First-principles data

With transition-state theory on HSE06-D3(BJ)//r2SCAN+rVV10, we obtain for the reaction O-Pd(acac)* + HCOOH → O-Pd(O2CH)* + Hacac (co-reactant's ligand exchange; following O-H* + Pd(acac)2 → O-Pd(acac)* + Hacac; the grafted Pd is bonded to one O and one OH of the surface) on α-cristobalite SiO2(101) surface with 4.9 single silanol groups/nm² (1.63 nm² supercell) (remark: r2SCAN+rVV10 missed its lab check on barriers; the products lie above the transition state) a log10 of the pseudo-first-order rate constant (s⁻¹) for reaction of a free site with the gas at 1 Torr and 100 °C of -5.5, a log10 of the pseudo-first-order rate constant (s⁻¹) for reaction of a free site with the gas at 1 Torr and 200 °C of -4.1, a log10 of the pseudo-first-order rate constant (s⁻¹) for reaction of a free site with the gas at 1 Torr and 300 °C of -3.2, a log10 of the pseudo-first-order rate constant (s⁻¹) for reaction of a free site with the gas at 1 Torr and 400 °C of -2.5, a log_10 k(100 °C) for barrier crossing by the adsorbed reactant (k in s⁻¹) of -4.9 and a log_10 k(200 °C) for barrier crossing by the adsorbed reactant (k in s⁻¹) of -1.1.